DFT results

Nd2BiO2 in I4/mmm; r2SCAN, from the optical spectrum; plasma energy of the free electrons 4.38 eV
Zr5As2Te4 in R-3m, #166; DFT-r2SCAN; energy of formation -1.15 eV/atom
Sc2ZnO4 in C2/m, #12; r2SCANh; energy of formation -3.13 eV/atom
ordered Sc3.5In1.5N in Cmmm, #65; DFT-r2SCAN (remark: without scattering by electrons; metallic, and in good metals electrons carry most of the heat; the lattice part leaves out scattering by electrons, so may be too high); lattice thermal conductivity along a at 300 K by the Boltzmann equation in r2SCAN 8.50 W/(m K); lattice thermal conductivity along b at 300 K by the Boltzmann equation in r2SCAN 4.28 W/(m K); lattice thermal conductivity along c at 300 K by the Boltzmann equation in r2SCAN 8.60 W/(m K); mean lattice thermal conductivity with one isotope of each element at 300 K by the Boltzmann equation in r2SCAN 7.14 W/(m K); lattice thermal conductivity in its best direction at 300 K by the Boltzmann equation in r2SCAN 8.60 W/(m K)
Ni5SiB in P4/mmm, #123; DFT-r2SCAN; volume 9.9 Å³/atom
Bi2SbTe3 in P-3m1, #164; r2SCAN+D4; calculated band gap 0.00 eV
GaHf4Ge in P4/mcc, #124, spin-orbit: if heavy; Ziman's formula (on r2SCAN's electron-phonon coupling, with PBEsol's spin-orbit correction); rise of the phonon-limited resistivity with temperature at 300 K in r2SCAN, with any correction for spin-orbit coupling 0.354 % per K
kesterite Cu2ZnGeS4 in I-4; HSE06 with independent particles; electronic permittivity by independent particles on HSE06's bands 6.44; absorption coefficient at 248 nm on HSE06's bands 49.41 per μm; vs expt.: Cu2ZnGeS4 (phase not stated): electronic permittivity 6.3 (Sellmeier extrapolation to infinite wavelength, spectroscopic ellipsometry)
YTlS2 in R-3m, #166; r2SCAN+rVV10; lattice thermal conductivity in its best direction at 300 K by the Boltzmann equation in r2SCAN 2.90 W/(m K)
ZrTe4 in P2_1/m, #11, (001) face; r2SCAN+rVV10; surface energy 0.14 J/m2
Hf3GeO8 in P-43m, #215; r2SCAN+rVV10; density 9.64 g/cm³; energy above competing phases 9 meV/atom; cohesive energy 7.28 eV/atom
triclinic W2La2O9, (120) face; DFT-r2SCAN; surface energy 0.68 J/m2
Sr4Os6O19 in I23; DFT-r2SCAN; energy of formation -1.83 eV/atom
Nb3InO9 in P2_1/m, #11; DFT-r2SCAN; density 5.70 g/cm³; energy above competing phases 63 meV/atom; cohesive energy 6.29 eV/atom
LiSnAs in R-3m; G0W0 from r2SCAN; lifetime of electrons at 2 eV by G0W0 9.4 fs; inelastic mean free path of electrons at 2 eV by G0W0 5.0 nm; inelastic mean free path of electrons at 5 eV by G0W0 1.77 nm; lifetime of holes at 2 eV by G0W0 18.3 fs; inelastic mean free path of holes at 2 eV by G0W0 10.0 nm
GaLa3Se6 in Cmc2_1, #36; DFT-HSE06; calculated band gap 2.55 eV
Al3Ni4Mg in R-3m, #166; DFT-r2SCAN; ratio of the second-greatest to the greatest of the three principal plasma energies 1; share of sunlight that a flat surface absorbs 37 %; transmittance of daylight through a film 10 nm thick 41.9 %; plasmonic quality −ε1/ε2 at 555 nm 0.00; reflectance at 555 nm 39 %; contrast of the reflectance between polarisations at 555 nm 0 points
columbite-type V2MgO6 in Pbcn, #60; derived from AMSET without the carriers' screening of phonons (r2SCAN's bands fitted to HSE06's, with spin-orbit coupling), and from the phonons' Boltzmann equation (r2SCAN); peak figure of merit with electrons at 900 K for the lattice scaled from 300 K 0.0451
SbTe2 in P-3m1, #164; r2SCAN+rVV10; energy of formation -0.04 eV/atom
ScHfSn in P63/mmc; Meep, on r2SCAN; wire-grid extinction ratio at 248 nm 33.7 dB; wire-grid transmittance at 248 nm 45 %
ReTiSi in P-62m, #189; DFT-r2SCAN; width of the hyperbolic range of photon energy 0.00 eV; chroma C* 3; lightness L* 80.8; redness a* -1; yellowness b* 3; least plasma energy over polarisations 1.70 eV
Mn2GeO4 in Fd-3m, #227; Boltzmann equation in r2SCAN+U (remark: without scattering by spins); ratio of the best direction's lattice thermal conductivity to the worst's at 300 K by the Boltzmann equation in r2SCAN+U 1.00; lattice thermal conductivity in its worst direction at 300 K by the Boltzmann equation in r2SCAN+U 11.39 W/(m K); mean lattice thermal conductivity in r2SCAN+U at 300 K 11.39 W/(m K)
Zn2CdMgSe4 in I-42m, #121; DFT-HSE06; net moment 0.00 μB/atom
Sc2SrS4 in Pnma, #62; DFT-r2SCAN; net moment 0.00 μB/atom